{"compound": "aqueous-phase [Cu(C2H2O2S)(H2O)2]−", "system": "distorted T-shaped, singlet, ligand bound by 1 thiol S; ligand, in any protonation state: thioglycolate", "method": "B3LYP-D4/C-PCM with no outer waters", "bond length from Cu to the ligand's thiol S [Å]": 2.179, "shortest bond distance between copper and an aqua ligand [Å]": 2.034, "d_max(Cu–OH2) [Å]": 2.286}